## CsCrBi2Sb (Pm)
r2SCAN results
D_calc: 6.33 g/cc
energy relative to competing phases: 101 meV atom⁻¹
cohesion energy: 2.43 eV per atom
Fermi-level density of states: 0.49 per eV per atom

## KB₂F₇ (P2₁2₁2, orthorhombic)
PBE results
D_calc: 1.60 g/cc
energy relative to competing phases: 4 meV atom⁻¹
cohesion energy: 5.09 eV per atom

## SnNi₂Sc₂Te (R3m, rhombohedral)
PBE results
D_calc: 6.50 g/cc
cohesion energy: 4.69 eV per atom

## Ir₂CrO₆ (P4₂/mnm, tetragonal)
r2SCAN results
D_calc: 9.53 g/cc
energy relative to competing phases: -8 meV atom⁻¹
cohesion energy: 5.24 eV per atom
Fermi-level density of states: 0.26 per eV per atom